Relaxed structures from a DFT study of a C vacancy near the interface of nitrided SiO2 on the polar faces of 4H-SiC

They can include metastable forms and reference structures, such as a clean host or a free molecule. Learned potentials proposed many of the starting structures, and made any amorphous part.

A periodic cell (C165H6N26O124Si244, charge -1, net moment 1 μB), relaxed in HSE06:
565
Lattice="10.6704 11.089 0 -11.524 11.089 0 -0.4669 -0.38 26.8402" pbc="T T T"
C -3.529 11.788 0.562
C 7.566 11.789 0.558
C 3.292 7.293 0.711
C 0.208 7.946 0.703
C 1.608 13.149 0.731
C -9.489 13.152 0.731
C 2.866 18.382 0.708
C -0.219 19.034 0.695
C -0.964 2.94 0.822
C -4.757 6.518 0.771
C -1.39 14.028 0.821
C -5.184 17.605 0.767
C 1.218 5.061 0.888
N -2.718 8.786 0.917
N 8.379 8.786 0.91
N -5.685 9.566 0.898
N 5.41 9.565 0.893
N -0.548 10.969 0.925
N 10.549 10.97 0.92
N 4.585 12.466 0.949
C 0.793 16.148 0.883
N -1.844 5.825 1.035
N -8.641 10.25 0.965
N 2.455 10.249 0.966
N -6.512 12.466 0.951
N -4.424 14.696 0.996
N 6.675 14.699 0.997
N -7.325 15.373 0.998
N 3.774 15.374 0.997
N -2.272 16.911 1.03
Si -6.066 7.855 1.311
Si 5.031 7.854 1.308
Si -1.046 9.287 1.325
Si -3.987 10.007 1.283
Si 7.108 10.007 1.277
Si -1.789 12.221 1.333
Si 9.307 12.223 1.328
Si -1.473 20.376 1.317
Si 0.769 3.334 1.448
Si 2.95 5.518 1.448
Si -3.046 7.077 1.429
Si 1.996 8.55 1.356
Si -6.952 10.758 1.39
Si 4.144 10.758 1.388
Si -9.941 11.414 1.38
Si 1.156 11.412 1.383
Si -4.836 12.99 1.374
Si 6.261 12.992 1.372
Si -7.759 13.678 1.387
Si 3.339 13.678 1.386
Si 0.343 14.421 1.445
Si 2.524 16.606 1.445
Si -3.474 18.165 1.423
Si 1.569 19.639 1.351
Si -2.316 4.138 1.459
Si -0.157 6.251 1.494
Si -2.744 15.224 1.456
Si -5.677 15.866 1.459
Si 5.421 15.867 1.46
Si -0.583 17.338 1.485
C -6.099 7.774 3.219
C 4.998 7.773 3.216
C 1.996 8.497 3.247
C -0.966 9.238 3.232
C -3.961 10.029 3.208
C 7.135 10.03 3.199
C -1.836 12.22 3.233
C 9.262 12.223 3.228
C 1.569 19.586 3.244
C -1.393 20.328 3.223
C 0.75 3.335 3.311
C -2.259 4.09 3.321
C 2.886 5.565 3.312
C -0.115 6.29 3.34
C -3.113 7.058 3.3
C -6.95 10.733 3.271
C 4.147 10.734 3.268
C -9.941 11.469 3.265
C 1.156 11.468 3.268
C -4.808 12.943 3.26
C 6.291 12.946 3.258
C -7.806 13.68 3.277
C 3.291 13.681 3.275
C 0.324 14.422 3.307
C -2.688 15.175 3.318
C -5.663 15.917 3.319
C 5.435 15.919 3.321
C 2.461 16.654 3.309
C -0.542 17.376 3.333
C -3.541 18.145 3.292
Si 0.305 1.606 3.9
Si 2.459 3.829 3.929
Si -0.543 4.565 3.945
Si -3.535 5.33 3.941
Si 4.588 6.063 3.921
Si 1.595 6.788 3.929
Si -1.402 7.539 3.93
Si -4.393 8.298 3.881
Si 6.704 8.299 3.873
Si -7.384 9.006 3.881
Si 3.714 9.006 3.881
Si 0.727 9.739 3.894
Si -2.252 10.484 3.87
Si 8.843 10.487 3.858
Si -5.242 11.228 3.898
Si 5.856 11.23 3.892
Si -8.232 11.959 3.909
Si 2.865 11.959 3.907
Si -0.122 12.694 3.901
Si -3.112 13.44 3.908
Si 7.987 13.443 3.905
Si -6.092 14.177 3.914
Si 5.005 14.179 3.913
Si 2.031 14.919 3.926
Si -0.972 15.65 3.936
Si -3.963 16.417 3.937
Si 4.161 17.153 3.922
Si 1.168 17.876 3.922
Si -1.83 18.628 3.917
Si 0.3 20.828 3.887
C 0.306 1.608 5.787
C 2.453 3.832 5.805
C -0.54 4.576 5.822
C -3.534 5.326 5.816
C 4.586 6.062 5.801
C 1.595 6.793 5.813
C -1.402 7.538 5.813
C -4.397 8.282 5.784
C 6.702 8.283 5.774
C -7.382 9.003 5.784
C 3.717 9.004 5.781
C 0.734 9.736 5.787
C -2.251 10.474 5.775
C 8.842 10.481 5.759
C -5.241 11.224 5.795
C 5.857 11.229 5.785
C -8.228 11.961 5.798
C 2.868 11.963 5.794
C -0.123 12.697 5.786
C -3.106 13.437 5.796
C 7.993 13.443 5.792
C -6.086 14.179 5.797
C 5.011 14.183 5.796
C 2.024 14.924 5.804
C -0.971 15.658 5.811
C -3.962 16.412 5.811
C 4.158 17.152 5.803
C 1.165 17.88 5.806
C -1.83 18.627 5.798
C 0.305 20.825 5.78
Si 0.743 3.336 6.42
Si -2.256 4.087 6.418
Si 2.882 5.561 6.423
Si -0.117 6.313 6.439
Si -3.111 7.05 6.434
Si -6.097 7.783 6.427
Si 5.002 7.784 6.422
Si 2.016 8.514 6.438
Si -0.965 9.253 6.441
Si -3.96 9.996 6.421
Si 7.135 9.999 6.41
Si -6.95 10.727 6.422
Si 4.149 10.73 6.416
Si -9.937 11.459 6.405
Si 1.159 11.46 6.406
Si -1.827 12.196 6.407
Si 9.269 12.199 6.4
Si -4.811 12.946 6.426
Si 6.288 12.95 6.42
Si -7.791 13.688 6.42
Si 3.305 13.69 6.416
Si 0.313 14.423 6.416
Si -2.686 15.171 6.414
Si -5.667 15.91 6.427
Si 5.431 15.913 6.43
Si 2.454 16.652 6.422
Si -0.55 17.393 6.415
Si -3.539 18.139 6.421
Si 1.585 19.602 6.429
Si -1.402 20.347 6.416
C -1.402 1.104 8.274
C 0.743 3.337 8.297
C -2.26 4.095 8.286
C -5.244 4.822 8.313
C 2.884 5.557 8.291
C -0.116 6.324 8.319
C -3.107 7.045 8.322
C -6.099 7.776 8.315
C 5.005 7.775 8.303
C -9.087 8.51 8.323
C 2.026 8.516 8.328
C -0.954 9.251 8.34
C -3.959 9.99 8.311
C 7.134 9.995 8.297
C -6.951 10.723 8.315
C 4.151 10.733 8.301
C -9.934 11.452 8.282
C 1.16 11.457 8.276
C -1.827 12.189 8.282
C -4.812 12.947 8.312
C 6.29 12.956 8.302
C -7.785 13.689 8.294
C 3.31 13.695 8.287
C 0.313 14.426 8.293
C -2.692 15.176 8.282
C -5.671 15.905 8.309
C 2.456 16.652 8.296
C -0.555 17.398 8.288
C -3.533 18.133 8.307
C -1.4 20.349 8.305
Si -0.998 2.838 8.869
Si -3.957 3.596 8.938
Si 1.174 5.097 8.904
Si -1.814 5.811 8.948
Si -4.817 6.546 8.95
Si 5.425 9.495 8.94
Si -11.636 10.983 8.935
Si -3.53 11.714 8.942
Si 7.564 11.718 8.932
Si -6.521 12.452 8.943
Si 4.579 12.462 8.93
Si -9.484 13.166 8.891
Si 1.613 13.166 8.89
Si -1.427 13.924 8.87
Si -4.388 14.678 8.938
Si 3.721 15.416 8.949
Si 0.741 16.185 8.891
Si -2.25 16.892 8.933
Si -5.241 17.631 8.936
Si -3.108 19.86 8.937
Si -7.805 7.278 8.959
Si 3.301 7.273 8.957
Si 0.343 8.032 9.022
Si -2.669 8.769 8.957
Si -5.668 9.492 8.952
Si -8.662 10.234 8.957
Si 2.441 10.246 8.953
Si -0.532 10.982 8.953
Si -7.375 15.415 8.953
Si -0.131 19.11 8.952
C -1.01 2.834 10.713
C -9.476 13.152 10.747
C 1.618 13.161 10.747
C -1.438 13.92 10.714
C 0.741 16.199 10.748
C -3.95 3.604 10.827
C 1.173 5.104 10.759
C -1.807 5.811 10.842
C -4.818 6.543 10.84
C 3.315 7.242 10.829
C -2.663 8.774 10.844
C -5.677 9.479 10.849
C 5.415 9.482 10.831
C 2.445 10.276 10.827
C -11.631 10.99 10.836
C -3.531 11.717 10.835
C 7.563 11.721 10.824
C -6.528 12.449 10.833
C 4.58 12.478 10.811
C -4.382 14.679 10.828
C -2.244 16.886 10.831
C -5.224 17.619 10.818
C -3.108 19.866 10.827
C -7.816 7.27 10.861
C -8.672 10.226 10.864
C -0.528 10.989 10.853
C -7.372 15.409 10.857
C 3.72 15.42 10.852
C -0.147 19.106 10.857
C 0.378 8.04 10.976
Si 0.735 3.334 11.145
Si 0.306 14.424 11.142
Si -1.39 1.142 11.432
Si -2.224 4.069 11.438
Si -3.1 7.045 11.442
Si 7.113 9.996 11.445
Si 4.148 10.755 11.433
Si -1.81 12.227 11.444
Si -4.821 12.957 11.441
Si 6.276 12.967 11.434
Si -2.656 15.149 11.437
Si -3.528 18.132 11.43
Si -5.233 4.819 11.474
Si 2.851 5.543 11.496
Si -0.096 6.285 11.523
Si -6.109 7.747 11.494
Si 5.004 7.726 11.464
Si -9.113 8.493 11.484
Si -0.95 9.274 11.511
Si -3.968 9.994 11.46
Si -6.954 10.722 11.462
Si -9.934 11.482 11.502
Si 1.171 11.481 11.514
Si -7.817 13.685 11.462
Si 3.277 13.69 11.457
Si -5.655 15.907 11.474
Si 2.418 16.629 11.488
Si -0.546 17.364 11.487
Si -1.408 20.369 11.471
Si 2.184 8.566 11.629
C 0.722 3.314 12.867
C 0.295 14.425 12.863
C -1.381 1.161 13.327
C -3.118 7.045 13.303
C -4.004 10.008 13.343
C 7.093 10.001 13.328
C 4.122 10.729 13.305
C -1.807 12.259 13.34
C -4.847 12.971 13.308
C 6.244 12.963 13.301
C -3.533 18.147 13.293
C -2.213 4.033 13.351
C -5.207 4.82 13.384
C 2.809 5.477 13.432
C -6.138 7.714 13.413
C 4.968 7.691 13.363
C -9.137 8.481 13.368
C -1.035 9.301 13.4
C -6.969 10.706 13.35
C -7.843 13.688 13.365
C 3.248 13.696 13.364
C -2.627 15.138 13.352
C -5.626 15.915 13.386
C 2.389 16.589 13.423
C -0.562 17.344 13.438
C -1.422 20.399 13.378
C -0.175 6.206 13.452
C -9.94 11.499 13.486
C 1.138 11.516 13.501
Si 3.543 8.932 13.584
Si 0.346 1.829 13.888
Si -2.708 2.345 13.91
Si 2.198 3.727 13.88
Si -0.394 4.361 13.895
Si -3.453 5.316 13.914
Si 6.662 8.255 13.949
Si -7.421 8.977 13.924
Si 8.783 10.546 13.932
Si -5.28 11.249 13.942
Si 5.796 11.232 13.927
Si -0.077 12.934 13.891
Si -3.125 13.445 13.922
Si 1.775 14.821 13.876
Si -0.807 15.474 13.89
Si -3.869 16.42 13.912
Si -1.859 18.671 13.947
Si -6.554 5.952 14.049
Si 4.533 5.965 14.035
Si -1.439 7.562 13.962
Si -4.408 8.259 13.967
Si -2.31 10.55 13.951
Si -8.198 11.972 13.998
Si 2.889 11.958 13.987
Si -6.113 14.215 13.98
Si 4.98 14.204 13.978
Si 1.508 6.717 14.114
Si -10.389 9.74 14.059
Si 0.683 9.697 14.068
Si 1.132 17.819 14.077
C 0.718 3.279 15.179
O 3.227 8.859 15.201
C 0.298 14.4 15.175
H -4.401 8.257 15.447
H 6.681 8.251 15.43
O -2.723 2.181 15.548
O -3.197 5.427 15.534
O -7.62 8.939 15.547
O -3.565 16.543 15.526
O -2.568 10.74 15.585
O 8.535 10.73 15.567
O 3.202 12.044 15.612
O -7.896 12.058 15.623
O -3.15 13.282 15.563
O 4.554 5.687 15.684
N -1.632 7.735 15.677
N -5.239 11.507 15.685
N 5.857 11.489 15.674
N -6.166 14.198 15.743
N 4.934 14.183 15.743
O 4.115 16.752 15.69
N -2.023 18.866 15.662
N 0.642 9.412 15.84
N 0.301 20.516 15.806
N 1.558 6.692 15.901
N 1.201 17.887 15.859
Si 2.022 8.371 16.164
Si -3.618 11.848 16.187
Si 7.476 11.836 16.167
H 0.701 3.246 16.266
Si -8.976 8.441 16.28
Si 4.612 12.542 16.272
Si -6.482 12.563 16.281
H 0.284 14.374 16.263
Si -2.162 6.287 16.43
Si -2.532 17.406 16.416
O -0.818 5.392 16.736
Si -0.675 8.733 16.718
Si -6.519 15.595 16.718
Si 4.567 15.568 16.726
O -1.16 16.534 16.689
Si -1.051 19.865 16.687
Si 0.54 6.197 17.2
Si 0.18 17.35 17.17
O -5.014 5.157 17.733
O -2.928 6.759 17.744
O -0.017 7.638 17.74
O 2.62 8.467 17.66
O 7.481 11.961 17.747
O -5.401 16.264 17.701
O -0.404 18.774 17.715
O -8.526 8.446 17.812
O -3.623 11.954 17.769
O -7.599 15.032 17.837
O 3.469 15.001 17.823
O -3.283 17.838 17.75
O -1.743 20.787 17.823
O -1.391 9.635 17.861
O -6.633 12.614 17.899
O 4.458 12.592 17.891
Si -4.258 6.335 18.532
Si -4.637 17.429 18.511
O 1.093 5.594 18.626
O 0.722 16.753 18.604
O -5.176 7.659 18.711
O 5.992 7.678 18.678
Si -7.533 13.685 18.744
Si 3.538 13.651 18.729
O 0.272 0.672 18.821
O -0.191 11.715 18.815
O 2.051 13.055 18.916
O -9.017 13.088 18.952
Si 2.463 8.841 19.209
Si -1.119 10.442 19.223
Si 10.009 10.487 19.207
Si 7.189 11.474 19.244
Si -8.65 8.866 19.348
O -5.086 10.33 19.309
O 6.029 10.34 19.29
O 2.036 10.397 19.284
Si -3.919 11.461 19.264
O -9.043 10.433 19.378
Si 1.268 11.798 19.515
Si -9.812 11.846 19.561
Si -5.587 8.837 19.741
Si 5.524 8.843 19.698
O -2.547 10.835 19.797
O 8.568 10.852 19.764
O -3.681 5.813 19.942
O 3.931 8.774 19.87
O -4.088 16.895 19.928
Si 0.659 6.386 20.007
O 1.447 7.825 19.979
O -7.176 8.785 19.99
Si 0.246 17.471 20.018
O -0.979 6.229 20.136
O -4.136 12.804 20.134
O 6.968 12.815 20.113
O -1.388 17.291 20.123
O 0.983 18.936 20.079
O 4.141 13.843 20.211
O -6.918 13.876 20.22
O -0.397 9.798 20.567
O -0.814 20.932 20.561
Si -2.725 16.586 20.741
O -2.194 3.885 20.845
Si -2.311 5.515 20.75
O -2.609 14.957 20.834
O -4.902 8.467 21.149
O 6.153 8.478 21.134
O 1.004 11.924 21.125
O -10.117 11.983 21.16
Si -3.208 2.705 21.313
Si -3.621 13.783 21.324
O 1.172 5.721 21.399
O 0.758 16.767 21.392
Si -6.405 13.7 21.736
Si 4.673 13.689 21.723
Si -10.9 10.711 21.823
Si 0.207 10.676 21.813
O -4.986 14.471 21.882
O 6.086 14.473 21.854
O 7.61 10.403 22.143
O -2.54 6.101 22.23
O -3.483 10.405 22.176
O -6.089 12.167 22.175
O 5.008 12.163 22.172
O -2.959 17.167 22.222
O -2.497 1.834 22.482
Si -4.492 9.202 22.508
Si 6.596 9.205 22.485
O -2.898 12.92 22.491
O 3.55 14.204 22.749
O -0.586 0.088 22.762
O 1.249 9.925 22.804
O -9.849 9.952 22.798
O -0.994 11.168 22.753
O -7.536 14.213 22.753
Si 1.284 5.799 22.999
Si -2.551 11.421 22.999
Si 8.522 11.423 22.986
Si 0.859 16.871 22.996
O -5.77 9.819 23.271
O 5.34 9.824 23.282
O -3.769 8.14 23.438
O 7.335 8.135 23.395
O 1.836 4.38 23.508
Si -3.371 6.592 23.5
O 2.334 6.928 23.469
O 1.405 15.458 23.524
Si -3.795 17.678 23.482
O 1.906 18.006 23.46
Si -6.235 11.331 23.551
Si 4.859 11.333 23.552
O -4.7 5.691 23.696
O -5.128 16.784 23.69
O -0.096 6.12 23.764
O -0.524 17.203 23.752
O -7.794 11.31 23.89
O 3.297 11.306 23.878
Si 3.178 3.673 24.026
Si 2.753 14.752 24.029
Si -9.066 10.373 24.159
Si 2.029 10.366 24.16
O -2.891 11.112 24.57
O 8.173 11.105 24.552
O -6.519 7.317 24.68
O 4.583 7.322 24.689
O 4.184 4.693 24.775
Si -5.814 5.864 24.84
Si 5.286 5.868 24.839
O -2.46 6.537 24.814
Si -8.113 7.529 24.795
Si 2.989 7.533 24.804
O -5.372 11.955 24.793
O 5.708 11.97 24.797
O 3.76 15.773 24.773
O -2.884 17.634 24.798
O -8.548 9.059 24.917
O 2.557 9.064 24.932
Si -0.975 6.052 25.118
O -10.01 11.238 25.135
O 1.083 11.234 25.131
O -8.888 13.645 25.063
O 2.216 13.635 25.069
Si -1.403 17.141 25.108
O -0.049 2.172 25.234
O -0.473 13.265 25.234
O -2.816 2.361 25.367
O -3.244 13.453 25.37
O -1.123 4.473 25.491
Si -3.911 11.952 25.525
Si 7.175 11.955 25.521
O -1.554 15.564 25.487
Si 1.429 1.667 25.695
Si 1.002 12.751 25.695
Si -1.36 2.914 25.847
Si -1.786 14.004 25.846
O 2.544 6.726 26.146
O -0.301 7.142 26.15
O 2.119 17.815 26.142
O -0.727 18.23 26.141
O -5.003 5.877 26.229
O -5.425 16.962 26.226
H 0.788 4.688 26.639
H 0.364 15.774 26.634
